* ReW3S4Se4 (Imm2, orthorhombic): MS0 (remark: doubtful: it includes the strain energy of another functional's geometry) formation energy from the elements -0.5 eV atom⁻¹
* Ir3Co (I4/mmm, tetragonal), -2% uniaxial strain along [001]: HSE06 computed energy gap 0.0 eV
* orthorhombic barium metasilicate, at 1.5 GPa: PBEsol electron effective mass 0.42 m₀
* C14H24N2NiO15P4 (C2/c, monoclinic), at 1.5 GPa: PBEsol+DMFT computed energy gap 3.1 eV
* Hf2ZrN2 (R3m, rhombohedral), at 2.5 GPa: LDA electronic density of states near the Fermi level (within about 0.2 eV) 0.454 states/eV per atom
* Ba2RuZnN (P4/mmm, tetragonal): GAM elastic stiffness constant C33 204.5 GPa, elastic stiffness constant C44 22.62 GPa, Poisson's ratio νH in the Hill approximation 0.267, longitudinal sound speed in the polycrystalline material 3.782 km s⁻¹, polycrystalline transverse sound velocity 2.131 km s⁻¹, Debye temperature ΘD from the average sound velocity 235.7 K
* LuRu2GeSi (I4mm, tetragonal): SevenNet-0 (machine-learned potential) elastic stiffness constant C44 27.43 GPa, Poisson's ratio νH in the Hill approximation 0.382, longitudinal sound speed in the polycrystalline material 4.614 km s⁻¹, polycrystalline transverse sound velocity 2.017 km s⁻¹, Debye temperature ΘD from the average sound velocity 263.3 K
* Lu2Cr2C3 (C2/m, monoclinic), -1.6% biaxial strain in the (100) plane: r²SCAN cell volume per atom 13 Å3/atom
* Rh3Al4 (R-3m): r²SCAN formation energy from the elements -1.0 eV atom⁻¹
* ScAuAl (P-62c, hexagonal): LDA electronic density of states near the Fermi level (within about 0.4 eV) 0.462 states/eV per atom
* PtPd2Al (P4/mmm, tetragonal), on the lattice of PtPd2In: HSE06 electronic density of states near the Fermi level (within about 0.2 eV) 0.486 states/eV per atom, mean carrier speed at the Fermi energy 5.548 10⁵ m/s
* AgIn2F7 (R-3m): SevenNet-0 (machine-learned potential) lowest optical phonon frequency at Γ (imaginary shown as negative) 43.90 cm-1